SnSb3Te6 in Cm, monoclinic, two-dimensional (2D) nanosheet, thickness 1 layer by r2SCAN+D3(BJ) -> mean nearest-neighbor separation 3.002 Å, thickness between the outermost atoms 7.412 Å, lattice parameter a 4.223 Å, cell length b 7.375 Å
ordered Zr0.5Ti0.5N(001) slab in I4_1/amd, tetragonal, film 8.8 angstroms in thickness by r²SCAN -> mean nearest-neighbor separation 2.137 Å, slab thickness between the outermost nuclei 6.705 Å, minimum nearest-neighbour distance 1.976 Å
Mo3Zn2N(001) slab in P4_132, cubic, film 8.4 angstroms in thickness by r²SCAN -> mean nearest-neighbor separation 2.204 Å, slab thickness between the outermost nuclei 7.608 Å, minimum nearest-neighbour distance 1.955 Å
Pd2Te3, (10-10) slab, ~11 Å thick, outermost Te replaced by S by GGA-PBEsol -> mean nearest-neighbor separation 2.583 Å, thickness between the outermost atoms 8.458 Å, distance from a substituted site to the nearest host atom in the film 2.474 Å
ordered BaSe0.5Te0.5(110) slab in P4/mmm, tetragonal, film 16.9 angstroms in thickness by HSE06 -> mean nearest-neighbor separation 3.349 Å, slab thickness between the outermost nuclei 14.03 Å, minimum nearest-neighbour distance 3.228 Å
BaAgSbSe3(110) slab in P2_1/m, monoclinic, film 11.3 angstroms in thickness by GGA-PBEsol -> mean nearest-neighbor separation 2.729 Å, slab thickness between the outermost nuclei 10.48 Å, minimum nearest-neighbour distance 2.545 Å
ZrSnTe4 in Cmc2_1, orthorhombic, two-dimensional (2D) nanosheet, 2-layer by r2SCAN+D3(BJ) -> mean nearest-neighbor separation 2.830 Å, thickness between the outermost atoms 15.83 Å, average interlayer spacing 8.255 Å
W6Ag, (110) film, about 8 Å thick ({521} on the underlying cubic axes), with Ta for the outermost W by GGA-PBEsol -> mean nearest-neighbor separation 2.578 Å, thickness between the outermost atoms 7.271 Å, distance from a substituted site to the nearest host atom in the film 2.554 Å
Fe2PtAu(110) slab in P4/mmm, tetragonal, film 7.6 angstroms in thickness by GGA-PBEsol -> mean nearest-neighbor separation 2.605 Å, slab thickness between the outermost nuclei 5.925 Å, minimum nearest-neighbour distance 2.561 Å
Mo2Ru4CuAl(11-20) slab in R-3m, rhombohedral, film 6.4 angstroms in thickness by r²SCAN -> mean nearest-neighbor separation 2.546 Å, slab thickness between the outermost nuclei 4.844 Å, minimum nearest-neighbour distance 2.524 Å
Ti4Nb2Mo(001) slab in P-1, triclinic, film 18.1 angstroms in thickness by r²SCAN -> mean nearest-neighbor separation 2.647 Å, slab thickness between the outermost nuclei 16.89 Å, minimum nearest-neighbour distance 2.561 Å
YCu2As2 in P-3m1, (11-20) surface, 4.0 Å film by r²SCAN -> mean nearest-neighbor separation 2.451 Å, slab thickness between the outermost nuclei 2.267 Å, minimum nearest-neighbour distance 2.364 Å
CuCrS2(11-20) slab in R3m, rhombohedral, film 3.5 angstroms in thickness by GGA-PBEsol -> mean nearest-neighbor separation 2.215 Å, slab thickness between the outermost nuclei 2.136 Å, minimum nearest-neighbour distance 2.201 Å
Mg2AuAg, (110) film, about 9 Å thick, with Pd for the outermost Ag by GGA-PBEsol -> mean nearest-neighbor separation 2.738 Å, thickness between the outermost atoms 7.054 Å, distance from a substituted site to the nearest host atom in the film 2.629 Å
SrTl(110) slab in Pm-3m, cubic, film 17.0 angstroms in thickness by r²SCAN -> mean nearest-neighbor separation 3.458 Å, slab thickness between the outermost nuclei 14.58 Å, minimum nearest-neighbour distance 3.418 Å
Sr3Pd2As3(110) slab in Cmcm, orthorhombic, film 8.1 angstroms in thickness by r²SCAN -> mean nearest-neighbor separation 2.675 Å, slab thickness between the outermost nuclei 6.381 Å, minimum nearest-neighbour distance 2.419 Å